DFT results

## Co (Fm-3m, no. 225), Cu_Co + O_i defect complex, 108-site supercell, pair separation 2.00 Å, 4 common host neighbors, O coordinated by 5 Co
r²SCAN results
shortest oxygen-cobalt distance: 1.88 Å

## Ru(0001) covered by a quarter monolayer of hcp-hollow O in a (2×2) structure, band of the umbrella of CH3 bonded to Si (3 modes per cell) at the reacting site after the step SiMe3(NMe2) → SiMe3* + NMe2*, cell area 1.0 nm²
r²SCAN+rVV10 results
remark: such values missed their lab check in r2SCAN+rVV10; the product may have lower forms
intensity-weighted average harmonic wavenumber: 1264 cm-1
harmonic wavenumber after deuteration (H → D): 999 cm-1

## vitreous LaAlO3, reaction La-O + H2 → La-H + H-O of one molecule with one La-O bond, site: one bond selected for low TS energy, length: 2.79 Å, attacked La neighbours: 6 O, leaving O neighbours: 4 La, angles to the bond at O: 87°, 127°, 130°
r²SCAN+rVV10 results
remark: a learned potential made the glass; the attacked bond doesn't fully break
transition-state ΔZPE with respect to the free molecule and the bare glass: 0.14 eV

## InGaZnO4 (P2/m, no. 10), nearest-neighbor Sn_In–Li_Zn pair, cation-ordered structure, In site coordinated by 6 O, average distance 2.19 Å, total magnetic moment 2 μB for q = +2 and 1 μB for q = +1
HISS results
remark: the pair isn't bound at some charges
ΔQ (+2/+1): 2.98 amu^½ Å
maximum displacement of any atom between the q = +2 and q = +1 geometries: 0.16 Å

## reactant complex of the gas-phase protolysis Pt(CH3)2CpF + HF → Pt(CH3)CpF2 + CH4, S = 0
ωB97X-D3(BJ) results
Pt-C bond length (bond that breaks during the reaction): 2.05 Å
Mayer bond order for the platinum–carbon bond that undergoes cleavage in the reaction: 0.91
H-F bond length (bond that breaks during the reaction): 0.97 Å
Mayer bond order for the hydrogen–fluorine bond that undergoes cleavage in the reaction: 0.84
Pt-F internuclear distance for the bond formed in going from reactants to products: 3.47 Å
Mayer bond order of the Pt–F bond formed in the reaction: 0.05

## Mg at the Σ19 (116)[1-10] symmetric tilt grain boundary in bcc Mo, substituting on the most open Mo site, one solute atom per 0.61 nm²
r²SCAN results
remark: this method missed its lab check
E_seg relative to a substitutional site in bulk Mo (negative if bound): -0.99 eV

## Al-substituted ZrO2 in the monoclinic P21/c structure (12.5% of cation sites, filled layer by layer in adjacent planes normal to the polar phase's c axis) with charge-balancing vacancies on 3.12% of the O sublattice, Zr28Al4O62 supercell, zero stress
r²SCAN+rVV10 results
remark: not checked against measurements; the monoclinic phase is strongly distorted
shortest pseudocubic lattice parameter: 5.098 Å
middle pseudocubic lattice parameter: 5.141 Å
max(a_pc, b_pc, c_pc): 5.332 Å

## vitreous GeO2, reaction Ge-O + HBr → Ge-Br + H-O of one molecule with one Ge-O bond, molecular precursor state at one 127° Ge–O–Ge bridge selected for a low transition state, bond to be broken 1.75 Å, 4 O on the attacked Ge, 2 Ge on the leaving O
r²SCAN+rVV10 results
remark: a learned potential made the glass
q_Bader(attacked Ge): 2.51 e
partial charge (Bader) on the leaving O: -1.24 e
atoms-in-molecules (AIM) net charge of the molecule's bromine: -0.19 e
Bader effective charge of the H atom that undergoes transfer: 0.20 e

## Cu2Al3 (P-3m1), free-standing 0.47 nm diameter [2-1-10] nanowire, 5 atoms per repeat, as Al3Cu2
r²SCAN results
proportion of bulk bonds up to 3 Å long missing from the unrelaxed as-cut structure: 50 %
fraction of atoms with CN < CN_bulk in the ideal bulk-truncated structure: 100 %

## Ni5Al3 (Cmmm), interstitial O next to a vacancy of Ni, vacancy on the 2a Ni site, with the a axis shorter than b
r²SCAN results
remark: not checked against measurements; a lower pair with a displaced host atom isn't counted
formation energy relative to the most stable O site in the extreme Ni-rich limit, where a native defect has zero formation energy: 0.70 eV
formation energy relative to the most stable O site in the extreme Al-rich limit, where a native defect has zero formation energy: 0.70 eV
formation energy relative to the most stable O site, at the midpoint of the chemical potential range: 0.70 eV

## HfO2 (Pca21), N on O's site, on the O site with 4 Hf neighbours at a mean 2.18 Å, net spin 0 μB at charge +5 and 1 μB at charge +4, in a metastable form at charge +4
DD-r²SCAN results
remark: it has rearranged away from the named sites; one charge is never the lowest (negative U); an unsure charge correction; the carrier changes its orbital on the way; a lower structure may be missing; such barriers missed their lab check, and real ones can be far lower
Marcus barrier for electron capture in charge state +5: 0.24 eV
classical barrier for hole capture at charge state +4 (configuration-coordinate diagram): 2.09 eV
ΔE_b for h⁺ capture (Marcus), initial charge state +4: 1.33 eV

## luzonite Ga3AlAs4, Co_Al, chemically ordered alloy, growth conditions giving the lowest formation energy, Δμ(Co) = -0.17 eV, Δμ(Al) = -0.91 eV with respect to elemental Co and Al
r²SCAN with HSE06 band edges results
remark: not checked against measurements
ΔE_f(q = +2) with the Fermi energy at the VBM: 2.19 eV
ΔE_f(q = +1) with the Fermi energy at the VBM: 1.75 eV
ΔE_f(q = -1) with the Fermi energy at the VBM: 1.78 eV
ΔE_f(q = -2) with the Fermi energy at the VBM: 3.48 eV
ΔE_f(q = -3) with the Fermi energy at the VBM: 6.07 eV
defect formation energy at mid-gap: 0.95 eV

## bare Rh(111) surface, ordered monolayer of the phosphonic acid C6H7O3P (R-PO(OH)2 → RPO3* + H2, R = phenyl), packing density 4.02 molecules/nm², 2 per supercell
optB88-vdW on rev-vdW-DF2 geometries results
remark: not checked against measurements; noisy by about 0.05 eV
work function Φ of the uncoated substrate: 5.45 eV

## wurtzite AlN (P63mc), Si on Al's site next to Ti on Al's site, charge +1, spin 1/2, about C1 symmetry, nucleus: Ti with 4 N at 1.95 to 2.06 Å, part of the defect and with the most spin
PBEsol on HSE06 geometries results
remark: not checked against measurements
C_Q(⁴⁷Ti): 28.8 MHz

## H_i near the o-Hf0.5Zr0.5O2(100)/a-Al2O3 interface, distance to interface 2 = 2.1 Å, in a-Al2O3, CN(O) = 1 at q = +1, CN(Al) = 1 at q = -1
HSE06 results
remark: one site in one model; this method missed its lab check; includes rebonding
ΔQ (+1/-1): 8.9 amu^½ Å

## Al3Ti (I4/mmm, no. 139), unsupported (112) film with a thickness of 0.91 nm, made, D0₂₂ structure, 4 atomic layers
PBEsol on rescaled r²SCAN geometries results
remark: functionals differ widely on its moments
N(E_F): 0.524 states/(eV atom)

## the gas-phase dissociation Cr(CO)4(NCMe) → Cr(CO)4 + MeCN, NCMe: acetonitrile
B2GP-PLYP-D3(BJ)//ωB97X-D3(BJ) results
remark: not checked against measurements
bond dissociation energy at 0 K: 1.65 eV

## transition state for diffusion of O into the Mo/Si-terminated tetragonal MoSi2(110) surface, 3 O adatoms per cell (5.6 per nm²), the least tightly bound one between its lowest-energy adsorbed and absorbed (up to 2.15 Å deep) states, the rest staying on the surface
rev-vdW-DF2 results
remark: the saddle leads to a state with another adatom moved
vibrational wavenumber of O in the frozen host (lower of two modes normal to the path): 362 cm-1
wavenumber ν̃ of the higher of two localised O modes across the path in a static lattice: 575 cm-1

## beta-Ga2O3, Cd_Ga, Ga site with O coordination number 6 and average bond distance 2.00 Å, supercell moment 2 μB for charge +1, 1 μB for charge 0
DD-r²SCAN results
remark: the carrier moves to other atoms on the way, and a lower barrier may exist; the host also self-traps holes; such barriers missed their lab check, and real ones can be far lower
classical barrier for hole capture at charge state 0 (configuration-coordinate diagram): 0.08 eV
ΔE_b for h⁺ capture (Marcus), initial charge state 0: 0.01 eV

## step H2* + I* → HI* + H* on Si-terminated HfSi(210) with axes ordered b < c < a
rev-vdW-DF2 results
remark: not checked against measurements
ΔE_r (each adsorbed species calculated separately): 1.22 eV

## hydroxylated m-ZrO2(-111) with 4.5 bridging OH/nm², band of the Hf-Cl stretch of Cl bonded to Hf (one mode per cell) at the reacting site after the step O-HfCl3* + H2O → O-HfCl2(OH)* + HCl (earlier: HfCl4 binds at O-H and loses Cl as HCl), cell area 1.3 nm²
PBEsol results
remark: the product may have lower forms
average bond length for the stretching mode: 2.378 Å

## c-Si, nearest-neighbor Te_Si–B_Si pair, charge 0, spin 1/2, about Cs symmetry, nucleus: Si with 4 Si at 2.36 Å, 5.8 Å from the atom with the most spin, mean of 2 alike
PBEsol on HSE06 geometries results
remark: the cell is far too small for this state; sensitive to the k-mesh
local spin population from Voronoi analysis: 0.006 electrons

## OH on Ir(211) with 9.1 preadsorbed O atoms per nm², surface cell area 1.09 nm²
RPBE//rev-vdW-DF2 results
remark: the same calculation in rev-vdW-DF2 missed its lab check on clean surfaces; the layer rearranges into a higher form than its reference, and a lower one may exist; the layer has a lower arrangement that the search missed; the search may have missed a lower arrangement of the layer
formation energy ΔE_f with respect to gaseous H2O and H2: 0.70 eV
E_ads − E_ads(clean surface), positive if weaker: 0.99 eV

## amorphous In-Ga-O with In:Ga = 1:2, Ga atom (neighbours O at 1.84, 1.92, 1.96 and 2.21 Å; H at 1.58 Å; nearest metal Ga at 3.14 Å; 1.58 Å from the defect) at an O vacancy holding two H (charge 0; as two H on metals; the missing O was bonded to 2 In and 1 Ga; nearest metals Ga at 1.9 Å, Ga at 2.7 Å, In at 2.9 Å, Ga at 3.2 Å and In at 3.3 Å)
HSE06 on r²SCAN geometries results
remark: such values missed their lab check; a learned potential made the glass
⁷¹Ga C_Q: -26.1 MHz
asymmetry η_Q of the quadrupole coupling tensor: 0.35